{"compound": "CdCo2O4 spinel", "method": "r²SCAN+U", "theoretical electronic band gap [eV]": 2.47}
{"compound": "Ni6Ga2B", "space_group": "Fm-3m", "method": "DFT (PBE)", "bulk elastic modulus [GPa]": 180}
{"compound": "B4O3N2", "space_group": "Imm2", "method": "hybrid DFT (HSE06)", "theoretical electronic band gap [eV]": 7.03}
{"compound": "ScMn2P2", "space_group": "I4/mmm", "method": "DFT (r2SCAN)", "frozen-geometry energy gain of ferromagnetic over antiparallel order [meV per magnetic atom]": 110.9, "change in ferromagnetic stabilization energy per 1% increase in volume [meV per magnetic atom]": -4.87, "excess volume ΔV/V of the FM configuration over the antiparallel configuration [%]": -1.59, "local moment size ratio m_FM/m_AFM": 0.94}